Simulation summary

crystal	symmetry	system	functional	result
Cd2HgTe3	Cc	(010) surface, 20.7 Å film	SevenNet-0 (machine-learned potential)	specific surface energy 0.12 J/m^2
hexagonal RuZn2Si	P6_3/mmc	-	HSE	calculated E_gap 0.00 eV
monoclinic Ba2Zn2Al	C2/m	Au_{Zn} defect (9-fold site), on 1 of 12 sublattice sites	GGA-PBEsol	average DOS within approximately ±0.4 eV of the Fermi level 0.772 states/eV per atom
monoclinic YLu3Zn4P4O4	Pm	-	r²SCAN	volume per atom 16.0 Å³ per atom
In3B3P5As	P3m1	Ga substituting for B (next to 3 As and 1 P), 1 in 9	GGA-PBEsol	substitution energy -1.16 eV
TiNi2Al3	P4/mmm	Mo substituting for Ti, 1 in 4	HSE	average DOS within approximately ±0.4 eV of the Fermi level 0.343 states/eV per atom
Zr2NiSi3	Fmmm	neutral Ni-on-Si antisite (site 2 of 2), 24-atom cell	DFT-LDA	average DOS within approximately ±0.4 eV of the Fermi level 0.447 states/eV per atom
monoclinic TaMoS3Te	P2/m	Sb_{Mo} defect, on 1 of 4 sublattice sites	r2SCAN+rVV10	substitution energy 3.86 eV